r2SCAN+SOC run on In5Al2P4Sb3 (Cm) finished: calculated E_gap (HOMO-LUMO) = 0.000 eV
DFT (PBEsol) run on monoclinic Cu2ScYTe4 (P2/m, no. 10), Cd dopant on an Y site, 1 in every 4 substituted finished: calculated E_gap (HOMO-LUMO) = 0.000 eV
BEEF-vdW run on orthorhombic Ga3Cs2 (Fmmm, no. 69), neutral interstitial F atom, 30 atoms per supercell finished: calculated E_gap (HOMO-LUMO) = 0.000 eV
HSE06 hybrid DFT run on Ta6NbVC4 (P3m1), neutral V-on-Nb antisite, 48-atom cell finished: calculated E_gap (HOMO-LUMO) = 0.000 eV
HSE06 hybrid DFT run on monoclinic AlCsTe2 (C2, no. 5), Sb dopant on a Te site (4-fold site), 1 in every 16 substituted finished: calculated E_gap (HOMO-LUMO) = 1.341 eV, M_tot per cell = 1 μ_B, max. atomic spin moment ms = 0.357 μ_B
HISS run on Cr2PdTe6, neutral Te vacancy in a sheet, 36-atom cell (remark: doubtful: the moment doesn't fit the electron count, so bands are partly filled on this k-mesh) finished: calculated E_gap (HOMO-LUMO) = 0.000 eV, M_tot per cell = 22.84 μ_B, max. atomic spin moment ms = 3.515 μ_B
DFT-LDA run on triclinic ordered BiSbS0.5Te2.5 (P-1, no. 2) finished: calculated E_gap (HOMO-LUMO) = 0.000 eV
WC run on monoclinic Sr3SiCl2 (C2/m, no. 12), Se dopant on a Cl site, 1 in every 10 substituted finished: calculated E_gap (HOMO-LUMO) = 0.000 eV
TM run on orthorhombic Sn3Pb5S4Se4 (Pmm2, no. 25), Ga dopant on a Sn site (site 3 of 3), 1 in every 6 substituted finished: calculated E_gap (HOMO-LUMO) = 0.000 eV
HSE06 hybrid DFT run on triclinic MoLi4O5 (P-1, no. 2), H dopant on an O site (site 2 of 5), 1 in every 20 substituted finished: calculated E_gap (HOMO-LUMO) = 2.093 eV, M_tot per cell = 1 μ_B
r2SCAN meta-GGA run on trigonal Co5Ba5O14 (P-3m1, no. 164), La dopant on a Ba site (6-fold site), 1 in every 5 substituted (remark: doubtful) finished: calculated E_gap (HOMO-LUMO) = 0.000 eV
optB86b-vdW run on monoclinic ordered AgGaSe0.5Te1.5 (C2, no. 5), Sb dopant on a Te site (site 2 of 2), 1 in every 12 substituted finished: calculated E_gap (HOMO-LUMO) = 0.000 eV
r2SCAN meta-GGA run on tetragonal TiTe (I4_1md, no. 109), neutral Ti-site vacancy, 36 atoms per supercell finished: calculated E_gap (HOMO-LUMO) = 0.000 eV
OFR2 run on m-VLaO4, Lu dopant on a vanadium site, 1 in every 4 substituted finished: calculated E_gap (HOMO-LUMO) = 0.955 eV
r2SCAN meta-GGA run on In7GaP2As6 (Pmm2), neutral As vacancy (site 3 of 4), 32-atom cell (remark: doubtful: the moment doesn't fit the electron count, so bands are partly filled on this k-mesh) finished: calculated E_gap (HOMO-LUMO) = 0.000 eV
DFT (PBEsol) run on rhombohedral CoCaC2O6 (R-3, no. 148), N dopant on an O site, 1 in every 24 substituted finished: calculated E_gap (HOMO-LUMO) = 0.000 eV